compound  system  functional  remark  result
(001)-oriented Si with an otherwise Cl-saturated 2×1 surface reconstruction  reaction H2O(g) → OH* + H* (dissociative adsorption) at the two atoms of one dimer (bare Si and bare Si), simulation cell of area 2.36 nm²  HSE06-D3(BJ)//r2SCAN+rVV10 with a ωB97M-V cluster correction  r2SCAN+rVV10 missed its lab check on barriers  activation barrier (from the adsorbed state) 0.62 eV; transition-state energy (relative to the separated reactants) -0.63 eV; reverse barrier 2.30 eV
amorphous SiO2 with a surface OH density of 4.1 nm⁻²  etch step (*O)2SiF2 + CF2(g) → (*O)SiF2-CF2-*O (CF2 inserting into the Si-O back bond; once the site has reacted with 1 HF), starting coordination of one Si at the site: 2 F at 1.57, 1.58 Å + 2 O at 1.59, 1.61 Å, scissile bond 1.61 Å, A_cell = 1.45 nm²  rev-vdW-DF2//r2SCAN+rVV10  r2SCAN+rVV10 missed its lab check on barriers; one patch of a glass that a learned potential made; one site of one small amorphous model; the surface is metastable, as it has a lower form  activation barrier (from the adsorbed state) 0.55 eV; transition-state energy (relative to the separated reactants) 0.22 eV; reverse barrier 1.18 eV
Ge monolayer on Si(001)-(2×1), bare except at the reaction site  reaction SiH2* → SiH* + H* (decomposition of an adsorbed fragment; the group's H moves to a surface Ge atom that is two bonds from its site) bridging the two atoms of one dimer (Ge and Ge), surface supercell of 2.36 nm²  HSE06-D3(BJ)//r2SCAN+rVV10  r2SCAN+rVV10 missed its lab check on barriers; the path was followed in a higher electronic state  activation barrier 1.42 eV; reverse barrier 0.84 eV